Calculated properties

crystal; symmetry; case; functional; remark; substitution energy E_sub [eV]
cubic SrTiO3; Pm-3m; lanthanum-on-strontium substitution (LaSr), 1 out of 8; WC; doubtful: it includes the strain energy of another functional's geometry; -1.12
ordered HfNbS2.5Te1.5; Pm; bismuth-on-tellurium substitution (BiTe) (site 3 of 3), 1 out of 6; rev-vdW-DF2; -; 1.21
MgSc2Zr; P4/mmm; hafnium-on-zirconium substitution (HfZr), 1 out of 8; DFT-PBEsol; -; 0.06
D022 TiAl3; -; tin-on-titanium substitution (SnTi), 1 out of 9; DFT-PBEsol; -; 2.94
YScAl4; F-43m; magnesium-on-scandium substitution (MgSc), 1 out of 8; DFT-PBEsol; -; 1.40
TaMoAs2; P-3m1; titanium-on-molybdenum substitution (TiMo), 1 out of 9; r²SCAN+SOC; doubtful: it includes the strain energy of another functional's geometry; -1.88
ScSe2; -; zirconium-on-scandium substitution (ZrSc) in a sheet, 1 out of 12; r²SCAN+D3(BJ); doubtful: it includes the strain energy of another functional's geometry; 0.72
Mg7Y3Ru; P63/mmc; Ta substituting for Y, 1 in 12; AM05; doubtful: it includes the strain energy of another functional's geometry; 1.95
β-In2S3; -; lead-on-indium substitution (PbIn) (site 2 of 3), 1 out of 16; AM05; doubtful: it includes the strain energy of another functional's geometry; 1.21
Ti3TaC; C2/m; fluorine-on-carbon substitution (FC), 1 out of 6; PET-MAD-S 1.6 (machine-learned potential); -; -1.92
Cs2NaErCl6; Fm-3m; Sc substituting for Er, 1 in 4; PET-OMat-S (machine-learned potential); -; 0.72
Ni6AgS8; R-3; Se substituting for S (next to 1 Ag and 3 Ni), 1 in 16; r²SCAN+SOC; doubtful: it includes the strain energy of another functional's geometry; 0.31
ScNi2B; P3212; Pt substituting for Ni, 1 in 18; BLYP; doubtful: it includes the strain energy of another functional's geometry; -0.72
Ba2Hg; I4/mmm; indium-on-mercury substitution (InHg), 1 out of 9; PET-MAD-S 1.6 (machine-learned potential); -; -0.06
ordered In0.8Al0.2As0.6Sb0.4; P1; hafnium-on-indium substitution (HfIn) (site 2 of 4), 1 out of 12; DFT (LDA); doubtful: it includes the strain energy of another functional's geometry; 1.17
AlB2-type ZrB2; P6/mmm; P substituting for B, 1 in 16; PET-OMAD-S (machine-learned potential); -; 1.14
Ti6ZnBi; P-6m2; Sb substituting for Bi, 1 in 6; DFT-HSE06; -; -1.29
Cd3Zn4Se7; R3; indium-on-cadmium substitution (InCd), 1 out of 6; DFT-r2SCAN; -; 1.23
Na2CdGeSe4; I-4; gallium-on-germanium substitution (GaGe), 1 out of 4; SG4; doubtful: it includes the strain energy of another functional's geometry; 0.45
TaP; I41md; Sn substituting for Ta, 1 in 18; DFT-PBEsol; -; 4.53
BaLa3Ag4; P4/mmm; indium-on-silver substitution (InAg), 1 out of 16; DFT-r2SCAN; -; -0.82
Ga7Te10; R32; Mo substituting for Te (site 2 of 5), 1 in 20; DFT (LDA); doubtful: it includes the strain energy of another functional's geometry; 4.96
Pd3Se4; I41/amd; tellurium-on-selenium substitution (TeSe), 1 out of 16; r²SCAN+SOC; doubtful: it includes the strain energy of another functional's geometry; 0.08
chalcopyrite CuBSe2; -; iodine-on-selenium substitution (ISe), 1 out of 16; DFT-r2SCAN; -; 2.45
NbPd9Ag2; P4/mmm; indium-on-palladium substitution (InPd) (site 1 of 4), 1 out of 18; DFT-HSE06; -; 0.45
β-W-type Nb3In; -; zinc-on-niobium substitution (ZnNb), 1 out of 24; DFT-r2SCAN; -; -0.02
BaPtZn; P63/mmc; cadmium-on-zinc substitution (CdZn), 1 out of 12; r²SCAN+SOC; doubtful: it includes the strain energy of another functional's geometry; 0.29
Pb5CdSe3Te3; Pmm2; antimony-on-lead substitution (SbPb) (site 3 of 5), 1 out of 10; DFT-HSE06; doubtful: it includes the strain energy of another functional's geometry; 1.37
Cs2VCl4Br2; I4/mmm; barium-on-cesium substitution (Ba_Cs), 1 out of 8; optB86b-vdW; doubtful: it includes the strain energy of another functional's geometry; -2.66
ferroelectric LiNbO3; -; silicon-on-lithium substitution (SiLi), 1 out of 8; AM05; doubtful: it includes the strain energy of another functional's geometry; 2.44
orthorhombic SiSe2; -; manganese-on-silicon substitution (MnSi), 1 out of 12; SevenNet-l3i5+D3(BJ) (machine-learned potential); -; 0.80
ZrIr2Ni; P4/mmm; silver-on-nickel substitution (AgNi), 1 out of 8; DFT-HSE06; doubtful: it includes the strain energy of another functional's geometry; 1.24